First-principles data

Pd12InSn2 [I4/m] by r2SCAN → calculated density 11.40 g/cm3, average nearest-neighbor distance 2.786 Å, unit-cell parameter a 6.259 Å, c lattice constant 12.11 Å, average Pd-site bond length (12 nearest neighbors) 2.817 Å